[PBEsol] ZrTaS4, v_Zr[0] in a sheet, 36-site supercell: theoretical gap between filled and empty levels = 0.000 eV
[r2SCAN] CuPt-ordered InGaAs2, As_In[0], 28-site supercell: theoretical gap between filled and empty levels = 0.051 eV
[PBEsol] orthorhombic RbYCdN2 in Pmm2, orthorhombic: theoretical gap between filled and empty levels = 0.112 eV
[PBEsol] rhombohedral Cd3HgTe4 in R3m, rhombohedral: theoretical gap between filled and empty levels = 0.123 eV
[HSE06] rhombohedral CdZn2In2O6 in R3m, rhombohedral, Au_Zn (site 1 of 2), substitution level 1/8: theoretical gap between filled and empty levels = 0.191 eV, net spin moment of the cell = 1 μB, largest spin moment on one atom = 0.455 μB
[r2SCAN] rhombohedral Ga5Al2As3Sb4 in R3m, rhombohedral: theoretical gap between filled and empty levels = 0.000 eV
[PBEsol0] rhombohedral FeScO3 in R32, rhombohedral, v_O[0] (next to 2 Fe), 40-site supercell: theoretical gap between filled and empty levels = 2.405 eV, net spin moment of the cell = 0.000 μB, largest spin moment on one atom = 3.940 μB
[PBE] cubic KBiF6 in Ia-3, cubic, v_K[0], 32-site supercell: theoretical gap between filled and empty levels = 0.000 eV
[vdW-DF-cx] trigonal Ge3Si5 in P3m1, trigonal, v_Ge[0] (site 1 of 3), 32-site supercell: theoretical gap between filled and empty levels = 0.000 eV
[PBEsol+D3(BJ)] orthorhombic In7GaAs8 in Pmm2, orthorhombic: theoretical gap between filled and empty levels = 0.018 eV
[PBE] orthorhombic FeAs2 in Pnnm, orthorhombic, Pb_As, substitution level 1/16: theoretical gap between filled and empty levels = 0.000 eV
[PBE] InGaN2 in P3m1: theoretical gap between filled and empty levels = 0.372 eV
[PBEsol] MgCu2GeTe4 in I-4: theoretical gap between filled and empty levels = 0.000 eV
[PBEsol] tetragonal Sc2InGaN4 in I4/mmm, tetragonal, Co_Ga, substitution level 1/4: theoretical gap between filled and empty levels = 0.000 eV
[LDA] trigonal SnSi2CGe2 in P3m1, trigonal, Bi_Ge (3-fold site), at a (0001) biaxial strain of -2% (ordered structure's axes), site fraction 1/8: theoretical gap between filled and empty levels = 0.000 eV
[LAK] cubic InN, Sn_In, substitution level 1/16: theoretical gap between filled and empty levels = 0.000 eV
[PBEsol] Mo4S3Se5 in P3m1, Nb substituting for Mo (site 1 of 4), 1 in 12: theoretical gap between filled and empty levels = 0.000 eV
[HSE06@PBE] BiSb3Se3Te3 in Cm, neutral Bi-on-Sb antisite (site 2 of 3), 30-atom cell: theoretical gap between filled and empty levels = 0.016 eV
[r2SCAN+rVV10] monoclinic PtPdTe4 in P21/c, monoclinic, Te_Pt[0], 24-site supercell: theoretical gap between filled and empty levels = 0.000 eV
[PBE] CdZnO2 in R3m, Ag substituting for Cd, 1 in 7: theoretical gap between filled and empty levels = 0.000 eV
[PBE] CaB6 in Pm-3m: theoretical gap between filled and empty levels = 0.024 eV
[HSE03] tetragonal Mg2AlN2I in I-4m2, tetragonal, v_I[0], 30-site supercell: theoretical gap between filled and empty levels = 0.471 eV, net spin moment of the cell = 0.981 μB, largest spin moment on one atom = 0.021 μB
[r2SCAN+D3(BJ)] hexagonal InGaSe2 in P63mc, hexagonal, Br_Se (next to 3 Ga), doped with 25% bromine and biaxially strained by -1.5% in the (0001) plane: theoretical gap between filled and empty levels = 0.000 eV
[PBE+D3] monoclinic Bi5SbTe9 in Cm, monoclinic, Bi_Te[0] (site 3 of 6), 30-site supercell: theoretical gap between filled and empty levels = 0.000 eV